Calculated properties

1. trigonal Mg2Ag2Sr3P4 (No. 164): OFR2 atomic volume 22.8 Å3/atom